First-principles data

Task: estimate the LAK on r2SCAN geometries result for a Ga atom (bonded to 5 O at 1.87 to 2.12 Å) in Ga-Zn-O in the amorphous phase (Ga:Zn at. ratio 5:1) (defect-free, quenched sample 5) (remark: such values missed their lab check; a learned potential made the glass).
Answer: quadrupole coupling C_Q of ⁷¹Ga -14.2 MHz

Q: What does r2SCAN give for a Ga atom (bonded to 5 O; to 4 O without the defect; 2.23 Å from the defect) at interstitial H (charge -1; as a hydroxyl; nearest metals Ga at 2.2 Å, Ga at 2.3 Å, Ga at 2.3 Å, Ga at 2.6 Å and Ga at 2.7 Å) in In-Ga-O in the amorphous phase (In:Ga at. ratio 1:5) (remark: such values missed their lab check; a learned potential made the glass; metals trap two of the electrons, and in HSE06 such forms are almost never as stable as charge +1; includes a lasting rearrangement of the glass)?
A: The quadrupole coupling C_Q of ⁷¹Ga is -25.5 MHz and the field-gradient asymmetry η is 0.68.

Q: What does r2SCAN give for a Ga atom (bonded to 4 O; to 5 O without the defect; 2.06 Å from the defect) at an O vacancy (charge 0; the missing O was bonded to 4 Ga; nearest metals Ga at 2.0 Å, Ga at 2.1 Å, Ga at 2.3 Å, Ga at 2.3 Å and Ga at 3.1 Å) in am-Ga2O3 (remark: such values missed their lab check; a learned potential made the glass; the sign means little, as η is near 1)?
A: The quadrupole coupling C_Q of ⁷¹Ga is -20.5 MHz and the field-gradient asymmetry η is 0.99.

Q: What does r2SCAN give for a Ga atom (bonded to 5 O; to 4 O without the defect; 2.60 Å from the defect) at interstitial H (charge +1; as a hydroxyl; nearest metals Ga at 2.5 Å, In at 2.6 Å, Ga at 2.6 Å, In at 2.7 Å and In at 2.9 Å) in amorphous In-Ga oxide (In:Ga = 1:2) (remark: such values missed their lab check; a learned potential made the glass)?
A: The quadrupole coupling C_Q of ⁷¹Ga is 17.7 MHz and the field-gradient asymmetry η is 0.80.

Task: estimate the LAK on r2SCAN geometries result for a Ga atom (bonded to 4 O; 2.60 Å from the defect) at an O vacancy holding one H (charge -1; as H on metal; the missing O was bonded to 3 Ga; nearest metals Ga at 1.5 Å, Ga at 1.7 Å, Ga at 2.1 Å, Zn at 3.6 Å and Ga at 3.6 Å) in Ga-Zn-O in the amorphous phase (Ga:Zn at. ratio 2:1) (remark: such values missed their lab check; a learned potential made the glass; metals trap two of the electrons).
Answer: quadrupole coupling C_Q of ⁷¹Ga 14.3 MHz

Task: estimate the HSE06 on r2SCAN geometries result for a Ga atom (bonded to 4 O; 2.54 Å from the defect) at interstitial H (charge -1; as a hydroxyl; nearest metals Ga at 2.5 Å, Ga at 2.6 Å, In at 2.8 Å, Ga at 2.8 Å and Ga at 3.6 Å) in amorphous oxide with a metal composition of In:Ga:Zn = 1:4:1 (remark: such values missed their lab check; a learned potential made the glass; metals trap two of the electrons, and in HSE06 such forms are almost never as stable as charge +1).
Answer: quadrupole coupling C_Q of ⁷¹Ga -20.7 MHz